PBE+D3(BJ) gives a sheet of InGaSe2 in R3m (2 layers) a mean NN distance of 2.574 Å, a geometric thickness (center to center of the outermost atoms) of 13.26 Å and an average interlayer spacing of 8.137 Å.
DFT (PBE) gives W₃Ge₂Si₄ (100) in Fmm2 (9.2 Å thin film) a mean NN distance of 2.551 Å, a height difference between the highest and lowest nuclei in the film of 7.449 Å and a min. internuclear distance of 2.507 Å.
DFT (PBEsol) gives Hf₃Ge₂ (100) in P4/mbm (14.2 Å thin film) a mean NN distance of 2.681 Å, a height difference between the highest and lowest nuclei in the film of 12.74 Å and a min. internuclear distance of 2.594 Å.
PBE+D3(BJ) predicts that a freestanding sheet of α-HfNCl (2 layers thick) has a mean NN distance of 2.277 Å, a geometric thickness (center to center of the outermost atoms) of 13.62 Å and an average interlayer spacing of 8.040 Å.
DFT (PBE) predicts that AgReO₄ scheelite (001) (5.8 Å thin film) has a mean NN distance of 1.867 Å, a height difference between the highest and lowest nuclei in the film of 5.098 Å and a min. internuclear distance of 1.726 Å.
DFT (PBEsol) predicts that Nb₂HfO₆ (001) in P4₂/mnm (13.4 Å thin film) has a mean NN distance of 1.983 Å, a height difference between the highest and lowest nuclei in the film of 12.15 Å and a min. internuclear distance of 1.927 Å.
DFT (PBE) predicts that HfTiS₄ (010) in Pc (12.4 Å thin film) has a mean NN distance of 2.397 Å, a height difference between the highest and lowest nuclei in the film of 12.16 Å and a min. internuclear distance of 2.306 Å.
rev-vdW-DF2 gives a freestanding sheet of GeSb₂S₂Te₂ in R3m (2 layers thick) a mean NN distance of 2.805 Å, a geometric thickness (center to center of the outermost atoms) of 23.82 Å and an average interlayer spacing of 13.28 Å.
DFT (PBEsol) gives BiSb₃SeTe₅ (010) in Cm (4.3 Å thin film) a mean NN distance of 2.734 Å, a height difference between the highest and lowest nuclei in the film of 4.157 Å and a min. internuclear distance of 2.574 Å.
DFT (PBE) predicts that a thin (001)-oriented layer of GeO₂ (≈9 Å thick, O → S substitution at the outermost O sites) has a mean NN distance of 1.817 Å, a geometric thickness (center to center of the outermost atoms) of 10.01 Å and a first-neighbor distance from a substitutional site to the film's host atoms of 2.038 Å.
DFT (PBEsol) predicts that a thin (101̄0)-oriented layer of ScAgGe (film thickness ~8 Å, plane indexed on the ordered lattice, Cd replacing the outermost Ag atoms) has a mean NN distance of 2.694 Å, a geometric thickness (center to center of the outermost atoms) of 6.462 Å and a first-neighbor distance from a substitutional site to the film's host atoms of 2.723 Å.
DFT (PBE) gives TaWMo (010) in Fmm2 (6.9 Å thin film) a mean NN distance of 2.737 Å, a height difference between the highest and lowest nuclei in the film of 4.684 Å and a min. internuclear distance of 2.709 Å.
DFT (PBEsol) gives AuLiTe₄ (010) in P2/c (4.4 Å thin film) a mean NN distance of 2.608 Å, a height difference between the highest and lowest nuclei in the film of 3.439 Å and a min. internuclear distance of 2.582 Å.
DFT (r2SCAN) predicts that NbO₂ (100) in C2/m (18.4 Å thin film) has a mean NN distance of 1.920 Å, a height difference between the highest and lowest nuclei in the film of 18.06 Å and a min. internuclear distance of 1.778 Å.
DFT (PBE) gives the (001) surface of Hf2TaC3 in I4/mmm (20.6 Å film) a mean NN distance of 2.239 Å, a height difference between the highest and lowest nuclei in the film of 18.25 Å and a min. internuclear distance of 2.181 Å.
DFT (PBE) predicts that Ga₂PSb (112̄0) in R3̄m (5.6 Å thin film) has a mean NN distance of 2.576 Å, a height difference between the highest and lowest nuclei in the film of 3.826 Å and a min. internuclear distance of 2.418 Å.
DFT (PBEsol) predicts that the (11-20) surface of Cd2Mn3Te5 in R3m (4.5 Å film) (remark: not the ground state) has a mean NN distance of 2.662 Å, a height difference between the highest and lowest nuclei in the film of 2.886 Å and a min. internuclear distance of 2.637 Å.
DFT (PBE) gives the (10-10) surface of anti-CdI2-type Ti2O in P-3m1 (7.7 Å film) a mean NN distance of 2.063 Å, a height difference between the highest and lowest nuclei in the film of 6.435 Å and a min. internuclear distance of 1.999 Å.
DFT (PBE) gives PbGe (110) in F4̄3m (11.4 Å thin film) a mean NN distance of 2.777 Å, a height difference between the highest and lowest nuclei in the film of 9.786 Å and a min. internuclear distance of 2.750 Å.
DFT (PBE) predicts that the (11-20) surface of Li2NbBiO6 in R-3 (7.9 Å film) has a mean NN distance of 1.950 Å, a height difference between the highest and lowest nuclei in the film of 7.238 Å and a min. internuclear distance of 1.775 Å.
DFT (PBE) predicts that BaSeS (010) in Cc (4.9 Å thin film) has a mean NN distance of 2.515 Å, a height difference between the highest and lowest nuclei in the film of 3.672 Å and a min. internuclear distance of 2.260 Å.
PBE+D3(BJ) predicts that a freestanding sheet of 1T-TaS₂ (1L nanosheet) has a mean NN distance of 2.471 Å, a geometric thickness (center to center of the outermost atoms) of 3.085 Å and a length of lattice vector a of 3.343 Å.
DFT (PBEsol) predicts that CoB₄ (010) in Pnnm (8.0 Å thin film) has a mean NN distance of 1.752 Å, a height difference between the highest and lowest nuclei in the film of 7.270 Å and a min. internuclear distance of 1.670 Å.
DFT (PBEsol) gives a thin (110)-oriented layer of BeAlB (≈9 Å thick, Al → Zn substitution at the outermost Al sites) a mean NN distance of 2.085 Å, a geometric thickness (center to center of the outermost atoms) of 6.985 Å and a first-neighbor distance from a substitutional site to the film's host atoms of 2.124 Å.
DFT (PBEsol) predicts that SnGeO₄ (001) in P4̄2₁m (12.2 Å thin film) has a mean NN distance of 1.936 Å, a height difference between the highest and lowest nuclei in the film of 10.82 Å and a min. internuclear distance of 1.878 Å.
DFT (LDA) gives SnGeSiN₄ (010) in P2₁/m (7.8 Å thin film) a mean NN distance of 1.769 Å, a height difference between the highest and lowest nuclei in the film of 6.769 Å and a min. internuclear distance of 1.627 Å.
DFT (PBE) gives HfSiO₄ (001) in P2₁/c (10.0 Å thin film) a mean NN distance of 1.800 Å, a height difference between the highest and lowest nuclei in the film of 8.800 Å and a min. internuclear distance of 1.680 Å.
DFT (r2SCAN) predicts that Al₂PAs (110) in Pmn2₁ (6.8 Å thin film) has a mean NN distance of 2.329 Å, a height difference between the highest and lowest nuclei in the film of 5.096 Å and a min. internuclear distance of 2.254 Å.
DFT (PBE) predicts that a thin (110)-oriented layer of KCl (≈11 Å thick, K → Rb substitution at the outermost K sites) has a mean NN distance of 3.165 Å, a geometric thickness (center to center of the outermost atoms) of 9.115 Å and a first-neighbor distance from a substitutional site to the film's host atoms of 3.176 Å.
r²SCAN+D3(BJ) predicts that a sheet of TaMoS4 in C2/m (1 layer) has a mean NN distance of 2.425 Å, a geometric thickness (center to center of the outermost atoms) of 3.107 Å, a length of lattice vector a of 3.266 Å and a unit cell dimension b of 5.664 Å.
DFT (PBE) predicts that β-Sn₃N₄ (0001) (8.7 Å thin film) has a mean NN distance of 2.031 Å, a height difference between the highest and lowest nuclei in the film of 7.704 Å and a min. internuclear distance of 1.973 Å.
DFT (r2SCAN) predicts that GaAlP₂ (112̄0) in P3m1 (9.6 Å thin film) has a mean NN distance of 2.332 Å, a height difference between the highest and lowest nuclei in the film of 8.030 Å and a min. internuclear distance of 2.288 Å.